At the DFT (PBEsol) level, a neutral O vacancy defect in cubic perovskite strontium metasilicate (pure-element reservoirs, 40-atom supercell) shows a ΔE<sub>f</sub> of 5.9 eV.
At the MACE-MPA-0 (machine-learned potential) level, a neutral Mg vacancy defect in MnMg<sub>2</sub>B<sub>6</sub> in C2/m (pure-element reservoirs, 27-atom supercell) shows a ΔE<sub>f</sub> of 1.9 eV.
According to r2SCAN meta-GGA, neutral O at an interstitial site in ordered Hf<sub>0.5</sub>Zr<sub>0.5</sub>H<sub>2</sub> in Imma (pure-element reservoirs, 24-atom supercell) (remark: doubtful) has a ΔE<sub>f</sub> of -3.2 eV.
According to DFT (PBEsol), a neutral Zn interstitial in ordered Cd<sub>0.25</sub>Zn<sub>0.75</sub>O in P3m1 (pure-element reservoirs, 32-atom supercell) has a ΔE<sub>f</sub> of 1.4 eV.
According to DFT (PBE), a neutral Sb-on-As antisite (site 5 of 7) in SbAs<sub>7</sub> in Pm (Sb-rich limit, 64-atom supercell) (remark: doubtful: it includes the strain energy of another functional's geometry) has a ΔE<sub>f</sub> of 0.4 eV.
According to DFT-LDA, neutral O at an interstitial site in magnesium germanium nitride in P3m1 (biaxially strained by +1.6% in the (0001) plane (ordered-cell indices), supercell of 36 atoms, chemical potentials of the pure elements) (remark: doubtful: it includes the strain energy of another functional's geometry) has a ΔE<sub>f</sub> of -0.8 eV.
According to r²SCAN+rVV10, a neutral S vacancy defect (site 4 of 4) in MoW<sub>3</sub>S<sub>4</sub>Te<sub>4</sub> in Pm (pure-element reservoirs, 24-atom supercell) (remark: doubtful: it includes the strain energy of another functional's geometry) has a ΔE<sub>f</sub> of 2.6 eV.
According to PET-OMat-S (machine-learned potential), a neutral N vacancy (site 8 of 8) in Ge2SiN4 in Pm (28-atom cell, from the pure elements) has a ΔE<sub>f</sub> of 2.2 eV.